Calculated properties

Mg2SnGeO6 (space group R3), neutral O vacancy (site 2 of 2), 40-atom cell, from the pure elements
functional: DFT (PBEsol)
E_form: 4.8 eV

rhombohedral CdHgSTe (space group R3m, No. 160)
functional: PBE0
theoretical largest energy gap near the Fermi level: 0.846 eV
theoretical highest occupied to lowest unoccupied eigenvalue gap: 0.846 eV

orthorhombic Co₂Ni₂PtCuAl₆ (space group Pmm2, No. 25)
functional: DFT (r2SCAN)
magnetic moment per atom: 0.1 μB/atom

trigonal GaBNSb (space group P3m1, No. 156), (112̄0) surface plane, 5.2 Å thick film
functional: vdW-DF-cx
workfunction: 4.5 eV

InGaSSe, ultrathin sheet
functional: HSEsol
theoretical largest energy gap near the Fermi level: 2.229 eV
theoretical highest occupied to lowest unoccupied eigenvalue gap: 2.229 eV

rock salt titanium(III) nitride (space group Fm3̄m, No. 225), (110) surface plane, 7.5 Å thick film
functional: DFT (PBEsol)
surface energy: 3.2 J/m2

rhombohedral dibarium nitride (space group R3̄m, No. 166), (112̄0) surface plane, 11.8 Å thick film
functional: MACE-MPA-0 (machine-learned potential)
surface energy: 0.2 J/m2

corderoite (Hg₃S₂Cl₂), point defect Se_Cl, doped with 25% selenium
functional: DFT (r2SCAN)
theoretical largest energy gap near the Fermi level: 1.231 eV
theoretical highest occupied to lowest unoccupied eigenvalue gap: 0.000 eV
experiment: undoped Hg3S2Cl2 (I213): band gap 2.56 eV (indirect)

rhombohedral LuYPCl (space group R3m, No. 160)
functional: DFT (PBEsol)
volume per atom: 21 Å3/atom

RuIrSi₂, slab model of the (110) surface, approx. thickness 15 Å, Co instead of the outermost Ru
functional: rev-vdW-DF2
workfunction: 5.1 eV

monoclinic Nb₃WO₈ (space group C2/m, No. 12)
functional: DFT (PBEsol)
DOS within ~0.4 eV of E_F: 0.446 states/eV per atom

cubic TiCoBi (space group F4̄3m, No. 216)
functional: DFT (PBEsol)
volume per atom: 18 Å3/atom

orthorhombic PtNiSi₂ (space group Pmc2₁, No. 26), (010) surface plane, 11.7 Å thick film
functional: optB88-vdW
workfunction: 4.7 eV

rhombohedral RuCuAl₄ (space group R3̄m, No. 166), point defect In_Al (10-fold site), on 1 of 16 sublattice sites
functional: DFT (PBE)
DOS within ~0.4 eV of E_F: 0.393 states/eV per atom

rhombohedral ordered Ga₀.₅Al₁.₅O₃ (space group R3, No. 146), point defect Pb_Ga, on 1 of 4 sublattice sites
functional: DFT (PBEsol)
lattice parameter a: 4.901 Å
unit cell dimension c: 13.19 Å
average bond length at the dopant site (6 nearest neighbors): 2.268 Å
per-atom volume change ΔV/V_0: 3.426 %

monoclinic ordered Zr₀.₅Ti₀.₅O₂ (space group P2/c, No. 13), (001) surface plane, 7.6 Å thick film
functional: DFT (PBEsol)
electron affinity (EA): 3.7 eV

LiAg2 (space group P-3m1), (0001) surface, 6.8 Å film
functional: DFT (PBEsol)
DOS within ~0.2 eV of E_F: 0.319 states/eV per atom

rhombohedral TiNbC₂ (space group R3̄m, No. 166), (101̄0) surface plane, 5.4 Å thick film
functional: DFT (PBEsol)
surface energy: 4.0 J/m2

trigonal HfSSe (space group P3̄m1, No. 164), ultrathin sheet, 3 monolayers
functional: HSE03
theoretical E_g (direct): 2.146 eV

rutile-type silicon(IV) oxide, (110) surface plane, 11.8 Å thick film
functional: WC
ionization energy: 8.0 eV
experiment: SiO2 (amorphous): ionisation energy 9.4 eV

rhombohedral cadmium hafnate (space group R3c, No. 161), (112̄0) surface plane, 8.3 Å thick film
functional: DFT (PBE)
remark: doubtful: it includes the strain energy of another functional's geometry
surface energy: 1.1 J/m2

ScCu3In2O6 (space group C2/m), (010) surface, 14.8 Å film
functional: hybrid DFT (HSE06)
theoretical band gap E_g: 1.7 eV

tetragonal TaVSe₈ (space group P422, No. 89)
functional: DFT (LDA)
DOS within ~0.4 eV of E_F: 0.310 states/eV per atom

AuIn2AgSn (space group Amm2)
functional: DFT (PBEsol)
Ag–neighbour distance averaged over the 12 closest atoms: 3.108 Å